Calculated properties

We ran GGA-PBE on Cu<sub>3</sub>Be<sub>2</sub>B<sub>2</sub>S<sub>7</sub> [#5] and found that its formation energy per atom is -0.53 eV/atom.
We ran HSE06 on TlLu<sub>6</sub>Sc<sub>5</sub>O<sub>18</sub> [#8] and found that its net magnetic moment μ is 0.00 μB per atom.
We ran r2SCAN+rVV10 on BaCuVSe<sub>4</sub> [#40] and found that its net magnetic moment μ is 0.00 μB per atom.
We ran r2SCAN+rVV10 on calcite CaCO3 [R-3c] and found that its calculated density is 2.75 g/cc, its energy relative to competing phases is 10 meV/atom and its cohesive energy is 6.17 eV/atom. When it is measured, the density is 2.71 g/cm³ (calcite, at STP) and the cohesive energy is 2849.3 kJ/mol (298 K, enthalpy of atomisation at 298.15 K).
When Y7Mg3H8 [P4/mmm] is calculated with r²SCAN, the net magnetic moment μ is 0.02 μB per atom.
We ran r²SCAN on LaOsSi [#129] and found that its formation energy per atom is -0.71 eV/atom.
When BaGeO<sub>2</sub>(OH)<sub>2</sub> [#43] is calculated with r²SCAN, the net magnetic moment μ is 0.00 μB per atom.
When Rb<sub>4</sub>CdAs<sub>2</sub> [#166] is calculated with GW (G0W0 from r2SCAN), the calculated electronic band gap is 1.60 eV.